First-principles data

BaVO₃ (P6₃/mmc); DFT (PBE); volume 14.0 Å³ per atom
Bi3IrS6 (R3); vdW-DF3-opt2; volume 24.1 Å³ per atom
AgRuF6 (R-3); r2SCAN meta-GGA; volume 12.8 Å³ per atom
Na2La4Cd2O9 (R-3m); r2SCAN meta-GGA; volume 15.8 Å³ per atom
V₄H₇ (P4̄3m); r2SCAN meta-GGA; volume 6.5 Å³ per atom
Na₂Fe(SO₄)₂ (C2/c); r2SCAN meta-GGA; volume 12.0 Å³ per atom
CdVF₄ (P2₁/c); r2SCAN+U; volume 13.7 Å³ per atom
K₂PtP₂ (Cmcm); r2SCAN meta-GGA; volume 24.6 Å³ per atom
WBe₂C₂ (P6₃/mmc); r2SCAN+rVV10; volume 8.1 Å³ per atom
CsGeF₃ (R3m); r2SCAN+rVV10; volume 20.3 Å³ per atom
KCrPO₄ (Pmn2₁); r2SCAN+U; volume 15.2 Å³ per atom
Be₁₁C₄N₂ (P6₃mc); r2SCAN meta-GGA; volume 6.8 Å³ per atom